Calculated properties

Calculations on the gas-phase ligand exchange Nb(CH3)2F3 + Al(CH3)3 → Nb(CH3)3F2 + Al(CH3)2F with ωB97X-D3(BJ) yield a Nb–F interatomic distance for the bond that reacts in the first reactant of 1.88 Å, a Mayer bond order (MBO) of the reactive Nb–F bond in the first reactant of 0.96, a Hirshfeld atomic charge on niobium in reactant 1 of 0.98 e, a bond distance d(Al–C) (reactant 2, reacting bond) of 1.96 Å, a Mayer's bond order for the reacting aluminum-carbon bond in the second-listed reactant of 1.05 and an Al Hirshfeld charge (reactant 2) of 0.59 e.

Calculations on the band of the Hf-O stretch of OH bonded to Hf (mixed with the motion of the slab's own bonds; the highest in wavenumber of 3 such; one mode per cell) at the reacting site before the step Hf-O-H* + ZnEt2 → Hf-O-ZnEt* + C2H6 (earlier: HfCl4 binds at O-H and loses Cl as HCl, then H2O replaces the grafted group's Cl with OH, releasing HCl (three times)) on α-cristobalite SiO2(101) with 4.9 single silanols per nm² (1.6 nm² cell) with r2SCAN+rVV10 yield an average bond length for the stretching mode of 1.917 Å and a bond-parallel Cartesian force constant k∥ between the two bonded atoms of 25.1 eV/Å².